Calculated properties

Within SCAN, BeZn5Se2Te4 (P3m1, trigonal) (remark: doubtful: it includes the strain energy of another functional's geometry) is found to have a ΔHf of -0.54 eV atom⁻¹.
Sr2GeF8 (C2/m) was studied in evGW0@r²SCAN, where its computed direct band gap equals 10.37 eV.